Calculated properties

HSE06 with spin–orbit coupling run on Ge/Si₀.₁₅₆₂₅Ge₀.₇₈₁₂₅Sn₀.₀₆₂₅ grown on Ge(001) finished: electron barrier from the first layer into the second = 0.035 eV, hole barrier from the first layer into the second = 0.025 eV, calculated first layer's gap = 0.716 eV, calculated second layer's gap = 0.776 eV
r2SCAN+rVV10 run on bilayer VS2 finished: normal stiffness = 65.0 GPa/nm, shear stiffness = 17.6 GPa/nm, gap between the layers' outermost nuclei = 3.154 Å
r²SCAN run on V₃Pt on a GaAs(100) substrate finished: interface energy = 0.83 J/m²
HSE06 with spin–orbit coupling run on Al₀.₃₇₅Ga₀.₆₂₅Sb/In₀.₁₂₅Al₀.₈₇₅Sb grown on InAs(001) finished: electron barrier from the first layer into the second = 0.076 eV, hole barrier from the first layer into the second = 0.175 eV, calculated first layer's gap = 1.064 eV, calculated second layer's gap = 1.315 eV
r2SCAN+rVV10 run on ZrO₂(111) (baddeleyite type)/Ir(001) interface (remark: this method failed a lab check: a work of adhesion's change between two substrates) finished: work of separation = 1.63 J/m², work of adhesion (at most twice the metal's surface energy) = 1.63 J/m², contact angle = 123 degrees
r2SCAN+rVV10 run on calcite-structured MgCO₃(101̄4)/Ir(001) interface finished: spacing = 2.05 Å
r2SCAN+rVV10 run on monoclinic Y₂Si₂O₇(110)/cubic ZnTe(110) junction finished: work of separation = 0.38 J/m², shortest distance across = 2.01 Å, interface dipole = -0.90 eV
r²SCAN run on C-for-N substitution at the Pd/GaN interface, Pd(001) on GaN(0001), areal density 1.42 × 10¹⁴ cm⁻² (remark: the cell has a built-in field; a lone dopant may differ; an idealized interface; this method failed its lab check on Si and Ge) finished: electron barrier = 1.32 eV, hole barrier = 1.03 eV
r2SCAN+rVV10 run on Ta-terminated TaN(0001) (tungsten carbide type)/Ni(111) interface finished: work of separation = 5.78 J/m², work of adhesion (at most twice the metal's surface energy) = 4.94 J/m², contact angle = 0 degrees, spacing = 2.15 Å
r2SCAN+rVV10 with HSE06 band edges run on 4H SiC(0001)A on P63/mmc MoTe2(0001) finished: valence offset (film less substrate) = -1.66 eV, conduction offset (film less substrate) = 0.27 eV
r²SCAN run on a-HfO₂ covered by Ga₃Ir (remark: a learned potential made the glass) finished: work function of the parted electrode = 4.197 eV, unrelaxed work of separation = 0.966 J/m²
a dielectric-dependent hybrid with spin–orbit coupling run on β-In₀.₂₅Ga₁.₇₅O₃/β-Al₀.₂₅In₀.₂₅Ga₁.₅O₃ grown on β-In₀.₂₅Ga₁.₇₅O₃(2̄01) (remark: this method failed a lab check: barrier for holes) finished: hole barrier from the first layer into the second = -0.020 eV
HSE06 with spin–orbit coupling run on In₀.₁₂₅Al₀.₅Ga₀.₃₇₅N/Al₀.₉₃₇₅Ga₀.₀₆₂₅N grown on GaN(0001) finished: electron barrier from the first layer into the second = 1.065 eV, calculated first layer's gap = 3.509 eV, calculated second layer's gap = 4.930 eV
r2SCAN+rVV10 run on cubic LaB₆(111)/tetragonal InGaAs₂(100) [zincblende (110)] junction finished: shortest distance across = 2.07 Å, interface dipole = -0.75 eV
r²SCAN run on ScAl₃ on a diamond(110) substrate finished: interface energy = 3.04 J/m²
r2SCAN+rVV10 run on P4/nmm Ta2Se(001) on P63/mmc GaSe(0001) finished: shortest distance across = 3.59 Å, interface dipole = -0.15 eV
r2SCAN+rVV10 with HSE06 band edges run on rhombohedral PtTe(0001) contact to rhombohedral AlF₃(0001) (remark: this method failed a lab check: a barrier's change between two metals on one substrate) finished: electron barrier = 1.28 eV, hole barrier = 9.47 eV
r2SCAN+rVV10 run on B-type pentoxide-structured Nb₂O₅(110)/Pt₃Sn(111) interface (remark: this method failed a lab check: a work of adhesion's change between two substrates) finished: work of separation = 0.94 J/m², work of adhesion (at most twice the metal's surface energy) = 0.94 J/m², contact angle = 117 degrees
r2SCAN+rVV10 run on FeB-structured TiSi(110)/Ag(111) interface finished: work of separation = 2.00 J/m², work of adhesion (at most twice the metal's surface energy) = 2.00 J/m², contact angle = 52 degrees, spacing = 1.93 Å
r²SCAN run on CoSn2 on Si(110) finished: interface energy = 0.68 J/m²
a dielectric-dependent hybrid with spin–orbit coupling run on β-Al₁.₅In₀.₂₅Ga₀.₂₅O₃/β-Al₀.₅Ga₁.₅O₃ grown on β-Al₁.₅In₀.₂₅Ga₀.₂₅O₃(2̄01) finished: electron barrier from the first layer into the second = -0.662 eV, calculated first layer's gap = 6.357 eV, calculated second layer's gap = 5.599 eV
r2SCAN+rVV10 with HSE06 band edges run on P-3m1 MgBe2N2(0001) on P3121 BaZnO2(0001) finished: valence offset (film less substrate) = 1.28 eV, conduction offset (film less substrate) = 2.72 eV
r2SCAN+rVV10 run on SnS/MoSeS heterobilayer finished: binding energy = 19.79 meV/Å², spacing = 3.276 Å, interface dipole = -0.215 eV
HSE06 with spin–orbit coupling run on MgS₀.₁₈₇₅Se₀.₈₁₂₅/InAs₀.₂₅P₀.₇₅ grown on InAs₀.₂₅P₀.₇₅(110) finished: hole barrier from the first layer into the second = -1.559 eV, calculated first layer's gap = 3.517 eV, calculated second layer's gap = 1.082 eV
r²SCAN run on Pb on GaP(001) finished: interface energy = 0.81 J/m²
r2SCAN+rVV10 run on Pnma Pd3B(001) on F-43m ZnTe(110) (remark: this method failed a lab check: work of separation) finished: work of separation = 1.35 J/m²
r2SCAN+rVV10 with HSE06 band edges run on orthorhombic ZrPtGe(001) contact to monoclinic Ba₃P₁₄(011) (remark: this method failed a lab check: a barrier's change between two metals on one substrate) finished: electron barrier = 0.87 eV, hole barrier = 1.57 eV
r2SCAN+rVV10 run on Pnnm Ti2Se(100) on Fd-3m La2Hf2O7(110) (remark: this method failed a lab check: work of separation) finished: work of separation = 1.33 J/m²
r2SCAN+rVV10 run on α-Ta(110)/tetragonal SnO₂(100) junction (remark: this method failed a lab check: work of separation) finished: work of separation = 4.76 J/m²
r2SCAN+rVV10 run on hexagonal Zr(101̄0)/γ-Ca₂GeO₄(100) junction (remark: this method failed a lab check: work of separation) finished: work of separation = 1.57 J/m²
HSE run on C54-TiSi₂(311) contact on Si(111) with B_Si at the interface, areal density 1.3 × 10¹⁴ cm⁻² (remark: another sort of site lies lower; a nearly equal site gives another shift; a lone dopant may differ; an idealized interface; the same calculation in r2SCAN failed its lab check) finished: shift of the electron barrier (doped less clean) = 0.14 eV
r2SCAN+rVV10 with HSE06 band edges run on chalcopyrite CuBS₂(110) with a monoclinic La₂SiO₅(010) overlayer finished: valence offset (film less substrate) = -1.68 eV, conduction offset (film less substrate) = 1.82 eV